* Te4O9 in R-3, Ag substituting for Te (6-fold site), 1 in 8: MS2 (remark: doubtful: it includes the strain energy of another functional's geometry) substitution energy 6.89 eV
* cubic scandium sesquioxide in Ia-3, Sr_Sc (site 1 of 2), on 1 of 16 sublattice sites: r2SCAN-L (remark: doubtful: it includes the strain energy of another functional's geometry) substitution energy 4.98 eV
* ScNi2Al2 in P4/nmm, Ta_Sc, on 1 of 8 sublattice sites: MS-B86bl (remark: doubtful: it includes the strain energy of another functional's geometry) substitution energy 1.63 eV
* R-phase bismuth iron oxide, Ga_Fe, on 1 of 8 sublattice sites: r2SCAN substitution energy -0.73 eV
* AISe (AgInSe2) in R-3m, W_In, on 1 of 7 sublattice sites: PBEsol substitution energy 1.78 eV
* Sr2Mn2O5 in Pbam, Pb_Mn, on 1 of 8 sublattice sites: HSE06 (remark: not the ground state) substitution energy 4.24 eV
* Cs2PtF4Cl2 in I4/mmm, Ba_Cs, on 1 of 8 sublattice sites: WC (remark: doubtful: it includes the strain energy of another functional's geometry) substitution energy -1.88 eV
* FePt3 in P4/mmm, Mg_Pt (site 2 of 2), on 1 of 24 sublattice sites: r2SCAN substitution energy -1.01 eV
* HHgOF in P212121, S_O, on 1 of 8 sublattice sites: MACE-MPA-0+D3(BJ) (machine-learned potential) substitution energy 1.34 eV
* rhombohedral ScCuO2, Pt_Cu, on 1 of 7 sublattice sites: HSE06 (remark: doubtful: it includes the strain energy of another functional's geometry) substitution energy 1.85 eV
* chalcopyrite cadmium germanium diphosphide, Pb_Ge, on 1 of 8 sublattice sites: PBEsol substitution energy 1.05 eV
* Ni2Au2In in C2/c, Hg_Au (next to 2 Au, 2 In and 6 Ni), on 1 of 12 sublattice sites: mBEEF (remark: doubtful: it includes the strain energy of another functional's geometry) substitution energy 0.43 eV
* RhPt3Al4 in R3, Zn_Pt, on 1 of 12 sublattice sites: MS1 (remark: doubtful: it includes the strain energy of another functional's geometry) substitution energy 1.32 eV
* NbAs2 in C2/m, W substituting for Nb, 1 in 16: PET-OMat-S (machine-learned potential) substitution energy 1.16 eV
* Mg3V2O8 in Cmce, Ge substituting for Mg (site 1 of 2), 1 in 6: r2SCAN (remark: doubtful: it includes the strain energy of another functional's geometry) substitution energy 5.06 eV
* HfCoGe in P4/nmm, Si substituting for Ge, 1 in 8: r2SCAN substitution energy -0.56 eV
* Au3NbTe4 in P-43m, Pb_Au, on 1 of 12 sublattice sites: PET-OMat-S (machine-learned potential) substitution energy 0.73 eV
* Hf3Si2 in P4/mbm, Zn_Si, on 1 of 12 sublattice sites: r2SCAN substitution energy 1.61 eV
* La2Sc in R32, K_La (next to 6 La and 6 Sc), on 1 of 16 sublattice sites: HSE06 substitution energy 1.62 eV
* hexagonal Ni3Sn, Ta_Ni, on 1 of 18 sublattice sites: PBEsol substitution energy 0.43 eV
* Rb2CuTaSe4 in P-1, Cd substituting for Cu, 1 in 4: MACE-MPA-0 (machine-learned potential) substitution energy 0.27 eV
* Ba2LaRuO6 in P-1, Sr_La, on 1 of 4 sublattice sites: r2SCAN+D3(BJ) (remark: not the ground state; doubtful: it includes the strain energy of another functional's geometry) substitution energy 3.04 eV
* Ir3Co in P-6m2, Ni_Co, on 1 of 9 sublattice sites: MACE-MPA-0 (machine-learned potential) substitution energy 0.01 eV
* BaPtCu in P-6m2, Au_Pt, on 1 of 8 sublattice sites: OFR2 (remark: doubtful: it includes the strain energy of another functional's geometry) substitution energy 0.05 eV